With DFT-HSE06, we obtain for La2MgGeO6 (space group R-3) a calculated least direct gap of 6.23 eV, a calculated band gap with spin-orbit coupling of 6.10 eV, a density of 6.69 g/cm³ and an energy above competing phases of 3 meV/atom.
With HSEsol, we obtain for Ge15Si3Se28S8 (space group C2) a calculated least direct gap of 2.86 eV, a calculated band gap with spin-orbit coupling of 2.59 eV, a density of 4.32 g/cm³ and an energy above competing phases of 22 meV/atom.
Calculations on MgIn2SnN4 (space group Pmn21) with DFT-HSE06 yield a calculated least direct gap of 1.51 eV.
With DFT-HSE06, we obtain for beta-Ge3N4 (space group P63/m) a calculated least direct gap of 3.70 eV.
With DFT-HSE06, we obtain for stibnite-type BiSbSe3 a calculated least direct gap of 1.41 eV.
With DFT-HSE06, we obtain for Ti3Ge2O10 (space group Cmm2) a calculated least direct gap of 3.20 eV, a calculated band gap with spin-orbit coupling of 3.20 eV, a density of 5.02 g/cm³ and an energy above competing phases of 45 meV/atom.
With DFT-HSE06, we obtain for Pd5Ga4O16 (space group C2/m) a calculated least direct gap of 3.23 eV.
Calculations on Tl2Ag2HgZn3As4Se12 (space group P1) with DFT-HSE06 yield a calculated least direct gap of 2.19 eV.
Experimentally, (NO)(BF4) (Pnma) has a density of 2.185 g/cm³ (orthorhombic). With HSE06+D3, we obtain for (NO)(BF4) (space group Pnma) a calculated least direct gap of 4.85 eV, a density of 2.24 g/cm³ and an energy above competing phases of -71 meV/atom.
Calculations on BaY6Si3B6O24F2 (space group P3m1) with DFT-HSE06 yield a calculated least direct gap of 7.08 eV.
Calculations on CsTlP2S6 (space group Imm2) with DFT-HSE06 yield a calculated least direct gap of 2.86 eV.
With r2SCANh, we obtain for BaZnOS (space group Cmcm) a calculated least direct gap of 3.70 eV, a density of 5.35 g/cm³ and an energy above competing phases of -12 meV/atom.
With DFT-HSE06, we obtain for SeO2 (space group P4_12_12) a calculated least direct gap of 3.88 eV.
With r2SCAN+D4, we obtain for rhombohedral MoS2 a calculated least direct gap of 1.79 eV.
With DFT-HSE06, we obtain for enargite-type Cu3PS4 a calculated least direct gap of 2.37 eV.
With DFT-HSE06, we obtain for SiTe2O8 (space group P2) a calculated least direct gap of 3.24 eV, a calculated band gap with spin-orbit coupling of 3.25 eV, a density of 4.98 g/cm³ and an energy above competing phases of 8 meV/atom.